DFT results

[r2SCAN+rVV10] RbK2TlCl4 (space group #10), Se incorporated on the Cl sublattice (next to 3 K, 1 Rb and 2 Tl), 1 in 16: net spin magnetic moment per cell = 1 Bohr magnetons, largest single-site spin moment (m_max) = 0.568 Bohr magnetons
[GGA-PBEsol] MgZn3STe3 (space group Amm2), neutral Mg vacancy, 32-atom cell (remark: doubtful: the moment doesn't fit the electron count, so bands are partly filled on this k-mesh): net spin magnetic moment per cell = 0.636 Bohr magnetons, largest single-site spin moment (m_max) = 0.082 Bohr magnetons
[HISS] CaCuF6 (space group #148), neutral H interstitial, 32-atom cell: net spin magnetic moment per cell = 5 Bohr magnetons, largest single-site spin moment (m_max) = 1.380 Bohr magnetons
[r2SCAN+D3(BJ)] SnSSe (space group #160), neutral vacancy on the S sublattice (site 1 of 2), 24-atom cell: net spin magnetic moment per cell = 0.000 Bohr magnetons, largest single-site spin moment (m_max) = 0.000 Bohr magnetons
[r2SCAN+rVV10] RhTeBr (space group #156), Pd incorporated on the Rh sublattice, 1 in 9 (remark: doubtful): net spin magnetic moment per cell = 0.407 Bohr magnetons, largest single-site spin moment (m_max) = 0.132 Bohr magnetons
[r²SCAN] KYIn2Br6 (space group #146), neutral Y antisite on the In site (site 2 of 2), 30-atom cell: net spin magnetic moment per cell = 2.001 Bohr magnetons, largest single-site spin moment (m_max) = 0.568 Bohr magnetons
[HSE] stannite-type copper cadmium tin selenide, Pd incorporated on the Cu sublattice, 1 in 8 (remark: doubtful): net spin magnetic moment per cell = 1 Bohr magnetons, largest single-site spin moment (m_max) = 0.430 Bohr magnetons
[mBEEF] ZnGeO3 (space group Pnma), Ga substituting for Ge, 1 in 8: net spin magnetic moment per cell = 0.939 Bohr magnetons, largest single-site spin moment (m_max) = 0.054 Bohr magnetons
[r²SCAN] Fr2LiInCl6 (space group #225), neutral vacancy on the Li sublattice, 40-atom cell (remark: doubtful): net spin magnetic moment per cell = 0.991 Bohr magnetons
[BEEF-vdW] HfGeO4 (space group I41/a), As substituting for O, 1 in 16: net spin magnetic moment per cell = 1 Bohr magnetons, largest single-site spin moment (m_max) = 0.223 Bohr magnetons
[LDA] NaHCN2 (space group #57), neutral N antisite on the C site, 40-atom cell: net spin magnetic moment per cell = 1 Bohr magnetons, largest single-site spin moment (m_max) = 0.580 Bohr magnetons
[r2SCAN+D3(BJ)-ATM] germanium disulphide (space group #122), Ir incorporated on the Ge sublattice, 6.25% Ir: net spin magnetic moment per cell = 1 Bohr magnetons, largest single-site spin moment (m_max) = 0.398 Bohr magnetons
[rMS-RPBEl] monoclinic lanthanum orthotantalate, Pb incorporated on the Ta sublattice, 25% Pb: net spin magnetic moment per cell = 0.999 Bohr magnetons, largest single-site spin moment (m_max) = 0.392 Bohr magnetons
[AM05] delafossite copper indium oxide, Be incorporated on the In sublattice, 1 in 7 (remark: doubtful): net spin magnetic moment per cell = 0.000 Bohr magnetons, largest single-site spin moment (m_max) = 0.000 Bohr magnetons
[B3LYP] BaTiO3 (space group Amm2), Mg substituting for Ti, 1 in 8 (remark: doubtful): net spin magnetic moment per cell = 2 Bohr magnetons
[r²SCAN] In4GaAl3N8 (space group #6), neutral vacancy on the In sublattice (site 3 of 4), 32-atom cell: net spin magnetic moment per cell = 3 Bohr magnetons, largest single-site spin moment (m_max) = 0.634 Bohr magnetons